DFT results

the reaction RuCl4* + Si* → RuCl3* + SiCl* on Ru(0001) by harmonic transition-state theory on r²SCAN+rVV10//rev-vdW-DF2 (remark: the same calculation in rev-vdW-DF2 missed its lab check on barriers; close to its periodic image, so may depend on the cell's size) => 200 °C forward rate constant per site at unit coverages, log10(k/s⁻¹) 1.9, 300 °C forward rate constant per site at unit coverages, log10(k/s⁻¹) 4.0, 400 °C forward rate constant per site at unit coverages, log10(k/s⁻¹) 5.4, log10 of the reverse rate constant in s⁻¹ at 300 °C, per site at unit coverages 6.2